Within GGA-PBEsol, TiV2N [P4/nmm] is found to have a lowest zone-center optical phonon frequency (negative if imaginary) of 119.5 cm-1.
ZnRbP [No. 187] was studied in LDA, where its lowest zone-center optical phonon frequency (negative if imaginary) equals 83.90 cm-1.
TiSc₄Te₃ [No. 221] was studied in MACE-MPA-0 (machine-learned potential), where its lowest zone-center optical phonon frequency (negative if imaginary) equals -119.1 cm-1.
Within r²SCAN+D3(BJ), C₄H₁₂Br₄CuN₂ [No. 15] (pressurized to 6 GPa) is found to have a lowest zone-center optical phonon frequency (negative if imaginary) of 42.05 cm-1.
Within PET-OMat-S (machine-learned potential), VGaTi₃Se₈ [No. 160] is found to have a lowest zone-center optical phonon frequency (negative if imaginary) of 83.09 cm-1.
V4Pt5Pd [P4/mmm] was studied in GGA-PBEsol, where its lowest zone-center optical phonon frequency (negative if imaginary) equals 46.24 cm-1.
Within PET-OMat-S (machine-learned potential), NiSeTe [No. 198] is found to have a lowest zone-center optical phonon frequency (negative if imaginary) of 73.42 cm-1.
Ga₅Ir₂Ba [No. 71] was studied in SevenNet-0 (machine-learned potential), where its lowest zone-center optical phonon frequency (negative if imaginary) equals -41.33 cm-1.
P₂S₂Se [No. 71] was studied in LDA, where its lowest zone-center optical phonon frequency (negative if imaginary) equals -212.4 cm-1.
Nb5Ag3 [Cmm2] was studied in PET-OMat-S (machine-learned potential), where its lowest zone-center optical phonon frequency (negative if imaginary) equals 10.06 cm-1.
Ni₄SnS₄ [No. 121] was studied in PET-OMat-S (machine-learned potential), where its lowest zone-center optical phonon frequency (negative if imaginary) equals 20.75 cm-1.
Within PET-MAD-S 1.6 (machine-learned potential), ScCu5 [F-43m] is found to have a lowest zone-center optical phonon frequency (negative if imaginary) of 102.5 cm-1.